Task: estimate the PBE0-D3(BJ)//ωB97X-D3(BJ) result for gaseous AlCl2(AsH3) (name: (arsine)dichloroaluminium) (remark: not checked against measurements).
Answer: IE_v 7.52 eV, adiabatic ionization potential 6.41 eV, electron affinity at the fixed neutral geometry 1.11 eV, adiabatic EA with the anion optimized to a complex of weakly interacting fragments 1.89 eV and negative-ion vertical detachment energy (ion made up of loosely held fragments) 2.77 eV

Task: estimate the PBE0-D3(BJ)//ωB97X-D3(BJ) result for gaseous POBr (name: bromooxophosphorus) (remark: not checked against measurements).
Answer: IE_v 10.74 eV, adiabatic ionization potential 10.55 eV, electron affinity at the fixed neutral geometry 1.31 eV, adiabatic electron affinity (EA_a) 1.62 eV and vertical detachment energy (VDE) of the anion 1.92 eV

Q: What does B2GP-PLYP-D3(BJ)//ωB97X-D3(BJ) give for gaseous InH3(C2H4) (name: (ethylene)trihydridoindium) (remark: not checked against measurements)?
A: The IE_v is 9.92 eV, the adiabatic ionization potential with rearrangement of the cation is 7.45 eV, the adiabatic electron affinity (EA_a) is 0.43 eV and the vertical detachment energy (VDE) of the anion is 1.67 eV.

Task: estimate the ωB97M-V//ωB97X-D3(BJ) result for gaseous CH2I (name: iodomethyl radical) (remark: not checked against measurements).
Answer: IE_v 8.40 eV, electron affinity at the fixed neutral geometry 0.49 eV, adiabatic electron affinity (EA_a) 1.12 eV and vertical detachment energy (VDE) of the anion 1.98 eV

Q: What does B2GP-PLYP-D3(BJ)//ωB97X-D3(BJ) give for gaseous Ga(OMe) (name: methoxogallium) (remark: not checked against measurements)?
A: The IE_v is 9.44 eV and the adiabatic ionization potential is 9.07 eV.

Task: estimate the r2SCAN-D4//ωB97X-D3(BJ) result for gaseous Ta(NMe2) (name: (dimethylamido)tantalum) (remark: not checked against measurements; not a one-electron transition, so may not be a spectrum's first strong band).
Answer: IE_v 6.45 eV

Task: estimate the ωB97M-V//ωB97X-D3(BJ) result for gaseous W(CO)4 (name: tetracarbonyltungsten) (remark: not checked against measurements).
Answer: IE_v 8.03 eV, electron affinity at the fixed neutral geometry 1.71 eV, adiabatic electron affinity (EA_a) 1.85 eV and vertical detachment energy (VDE) of the anion 1.99 eV

Task: estimate the r2SCAN-D4//ωB97X-D3(BJ) result for gaseous BMe2(iPr) (name: isopropyldimethylborane) (remark: this method's mean absolute error is over its lab check's limit).
Answer: IE_v 9.47 eV

Task: estimate the ωB97M-V//ωB97X-D3(BJ) result for gaseous C6H5I (name: iodobenzene).
Answer: IE_v 8.75 eV and adiabatic ionization potential 8.64 eV

Task: estimate the r2SCAN-D4//ωB97X-D3(BJ) result for gaseous SiEtCl2 (name: dichloro(ethyl)silicon) (remark: not checked against measurements).
Answer: IE_v 8.30 eV, adiabatic ionization potential 7.24 eV, electron affinity at the fixed neutral geometry 1.08 eV and vertical detachment energy (VDE) of the anion 2.65 eV

Task: estimate the B2GP-PLYP-D3(BJ)//ωB97X-D3(BJ) result for gaseous Fe(CO)3(SMe2) (name: tricarbonyl(dimethyl sulfide)iron) (remark: not checked against measurements; a ground state's spin is unsure; spin-contaminated).
Answer: IE_v 6.90 eV, adiabatic ionization potential 6.24 eV, electron affinity at the fixed neutral geometry 0.27 eV and adiabatic electron affinity (EA_a) 1.19 eV

Q: What does r2SCAN-D4//ωB97X-D3(BJ) give for gaseous Sb(OEt)2 (name: diethoxoantimony) (remark: not checked against measurements)?
A: The IE_v is 7.33 eV, the adiabatic ionization potential is 6.75 eV, the electron affinity at the fixed neutral geometry is 0.78 eV, the adiabatic electron affinity (EA_a) is 1.15 eV and the vertical detachment energy (VDE) of the anion is 1.27 eV.

Task: estimate the B2GP-PLYP-D3(BJ)//ωB97X-D3(BJ) result for gaseous TaF (name: tantalum monofluoride) (remark: not checked against measurements; includes a large, rough spin-orbit shift; spin-contaminated).
Answer: IE_v 7.62 eV, adiabatic ionization potential 7.58 eV, electron affinity at the fixed neutral geometry 0.47 eV, adiabatic electron affinity (EA_a) 0.55 eV and vertical detachment energy (VDE) of the anion 0.66 eV

Task: estimate the CCSD(T)//ωB97X-D3(BJ) result for gaseous GaCl2I (name: dichloroiodogallium).
Answer: IE_v 10.28 eV

Task: estimate the ωB97M-V//ωB97X-D3(BJ) result for gaseous Zn(iPr)2 (name: diisopropylzinc).
Answer: IE_v 8.18 eV

Task: estimate the B2GP-PLYP-D3(BJ)//ωB97X-D3(BJ) result for gaseous BCl2(OSiMe3) (name: dichloro(trimethylsiloxy)borane) (remark: not checked against measurements).
Answer: IE_v 10.79 eV and adiabatic ionization potential 9.69 eV

Task: estimate the ωB97M-V//ωB97X-D3(BJ) result for gaseous MnCp2 (name: bis(cyclopentadienyl)manganese) (remark: far from the other functionals; may be wrong, to judge by measurements; a ground state's spin is unsure).
Answer: IE_v 6.27 eV

Q: What does CCSD(T)//ωB97X-D3(BJ) give for gaseous CH2OMe (name: methoxymethyl radical) (remark: not checked against measurements)?
A: The IE_v is 7.54 eV, the adiabatic electron affinity (AEA) for forming the rearranged anion is 1.82 eV and the vertical detachment energy of the rearranged anion is 1.83 eV.

Q: What does B2GP-PLYP-D3(BJ)//ωB97X-D3(BJ) give for gaseous Rh(CO)(PF3) (name: carbonyl(trifluorophosphine)rhodium) (remark: not checked against measurements)?
A: The IE_v is 8.47 eV, the adiabatic ionization potential is 7.73 eV, the electron affinity at the fixed neutral geometry is 2.01 eV, the adiabatic electron affinity (EA_a) is 2.67 eV and the vertical detachment energy (VDE) of the anion is 3.30 eV.

Q: What does B2GP-PLYP-D3(BJ)//ωB97X-D3(BJ) give for gaseous MgMe(NH2) (name: amido(methyl)magnesium) (remark: not checked against measurements)?
A: The IE_v is 8.63 eV and the adiabatic ionization potential is 8.34 eV.

Task: estimate the B2GP-PLYP-D3(BJ)//ωB97X-D3(BJ) result for gaseous FeCp(CO) (name: carbonyl(cyclopentadienyl)iron) (remark: not checked against measurements; spin-contaminated).
Answer: IE_v 7.19 eV, electron affinity at the fixed neutral geometry 0.57 eV, adiabatic electron affinity (EA_a) 0.91 eV and vertical detachment energy (VDE) of the anion 0.66 eV

Q: What does CCSD(T)//ωB97X-D3(BJ) give for gaseous WHCl (name: chlorohydridotungsten) (remark: not checked against measurements)?
A: The IE_v is 8.34 eV, the adiabatic ionization potential is 8.18 eV, the electron affinity at the fixed neutral geometry is 1.02 eV, the adiabatic electron affinity (EA_a) is 1.46 eV and the vertical detachment energy (VDE) of the anion is 1.99 eV.

Task: estimate the r2SCAN-D4//ωB97X-D3(BJ) result for gaseous TeH(NCO) (name: hydrido(isocyanato)tellurium) (remark: not checked against measurements).
Answer: IE_v 8.66 eV, adiabatic ionization potential 8.59 eV, electron affinity at the fixed neutral geometry 0.59 eV, adiabatic electron affinity (EA_a) 1.73 eV and vertical detachment energy (VDE) of the anion 2.88 eV

Q: What does B2GP-PLYP-D3(BJ)//ωB97X-D3(BJ) give for gaseous ZrCl2 (name: zirconium dichloride) (remark: not a one-electron transition, so may not be a spectrum's first strong band)?
A: The IE_v is 7.51 eV.

Q: What does CCSD(T)//ωB97X-D3(BJ) give for gaseous RhF2(OH) (name: difluoro(hydroxo)rhodium) (remark: not checked against measurements)?
A: The IE_v is 10.90 eV, the electron affinity at the fixed neutral geometry is 2.58 eV, the adiabatic electron affinity (EA_a) is 3.07 eV and the vertical detachment energy (VDE) of the anion is 3.60 eV.

Task: estimate the r2SCAN-D4//ωB97X-D3(BJ) result for gaseous Ni(OH) (name: hydroxonickel) (remark: not checked against measurements).
Answer: IE_v 8.40 eV, adiabatic ionization potential 8.31 eV and electron affinity at the fixed neutral geometry 1.15 eV

Q: What does ωB97M-V//ωB97X-D3(BJ) give for gaseous Te(NHMe)2 (name: bis(methylamido)tellurium) (remark: not checked against measurements)?
A: The IE_v is 8.10 eV, the adiabatic ionization potential is 7.43 eV, the adiabatic electron affinity (EA_a) is 0.19 eV and the vertical detachment energy (VDE) of the anion is 1.61 eV.

Q: What does r2SCAN-D4//ωB97X-D3(BJ) give for gaseous GaCl2(NMe3) (name: dichloro(trimethylamine)gallium) (remark: not checked against measurements)?
A: The IE_v is 7.63 eV, the adiabatic ionization potential is 6.41 eV, the electron affinity at the fixed neutral geometry is 1.13 eV, the adiabatic electron affinity (EA_a) is 2.10 eV and the vertical detachment energy (VDE) of the anion is 3.00 eV.

Q: What does PBE0-D3(BJ)//ωB97X-D3(BJ) give for gaseous ReI2 (name: rhenium diiodide) (remark: not checked against measurements)?
A: The IE_v is 8.37 eV, the adiabatic ionization potential is 8.33 eV and the adiabatic electron affinity (EA_a) is 2.17 eV.

Q: What does PBE0-D3(BJ)//ωB97X-D3(BJ) give for gaseous AuMe(NH3) (name: ammine(methyl)gold) (remark: not checked against measurements)?
A: The IE_v is 8.39 eV and the adiabatic ionization potential is 8.28 eV.

Task: estimate the CCSD(T)//ωB97X-D3(BJ) result for gaseous PH(CF3) (name: hydrido(trifluoromethyl)phosphorus) (remark: not checked against measurements).
Answer: IE_v 10.34 eV, adiabatic ionization potential with rearrangement of the cation 8.40 eV, electron affinity at the fixed neutral geometry 1.92 eV, adiabatic electron affinity (EA_a) 2.07 eV and vertical detachment energy (VDE) of the anion 2.21 eV

Q: What does ωB97M-V//ωB97X-D3(BJ) give for gaseous MoI (name: molybdenum monoiodide) (remark: not checked against measurements; includes a large, rough spin-orbit shift)?
A: The IE_v is 7.86 eV and the adiabatic ionization potential is 7.85 eV.